At the HSE06 hybrid DFT level, a substitutional zirconium impurity at the hafnium site in orthorhombic hafnium(IV) oxide (Pca2₁) (charge -1, spin 1/2, about C1 symmetry, nucleus: Hf with 7 O at 2.05 to 2.23 Å, 3.39 Å from the atom with the most spin) (remark: the electron may be partly the host's own) shows a site spin magnetisation (Voronoi-cell integration) of 0.029 electrons and a N_d↑ − N_d↓ in the atom's PAW sphere of 0.024 electrons. According to HSE06 hybrid DFT, a substitutional technetium impurity at the aluminum site in wurtzite aluminium nitride (charge -1, spin 5/2, about C3v symmetry, nucleus: Tc with 4 N at 2.14 to 2.15 Å, part of the defect and with the most spin) has a site spin magnetisation (Voronoi-cell integration) of 3.782 electrons, a l = 0 projected spin population in the atom's PAW sphere of 0.016 electrons, a p-projected spin magnetization within the atom's PAW sphere of 0.063 electrons, a N_d↑ − N_d↓ in the atom's PAW sphere of 3.163 electrons and a f-orbital spin population in the atom's PAW sphere of 0.001 electrons. At the HSE06 hybrid DFT level, the sulfur–platinum complex (S(Si)–Pt(Si)) in diamond cubic elemental silicon (Fd3̄m) (charge -1, spin 1/2, about Cs symmetry, nucleus: Si with 4 Si at 2.36 to 2.37 Å, 3.83 Å from the atom with the most spin, mean of 2 alike) (remark: this charge is never the stable one) shows a site spin magnetisation (Voronoi-cell integration) of 0.046 electrons, a l = 0 projected spin population in the atom's PAW sphere of 0.005 electrons, a p-projected spin magnetization within the atom's PAW sphere of 0.010 electrons and a N_d↑ − N_d↓ in the atom's PAW sphere of 0.003 electrons. According to r2SCAN on HSE06 geometries, the sulfur–oxygen complex (S(C)–O(C)) in 4H-carborundum (4H polytype, charge +1, spin 1/2, on the hexagonal site of C and the hexagonal site of C, about C1 symmetry, nucleus: C with 4 Si at 1.88 to 1.89 Å, 4.73 Å from the atom with the most spin) (remark: probably depends on the cell's size; sensitive to the k-mesh) has a site spin magnetisation (Voronoi-cell integration) of 0.011 electrons. At the DD-PBE0 on HSE06 geometries level, W on Ga's site in zinc-blende GaAs (F-43m) (charge +1, spin 1, about Td symmetry, nucleus: W with 4 As at 2.46 Å, part of the defect and with the most spin) shows a site spin magnetisation (Voronoi-cell integration) of 1.531 electrons.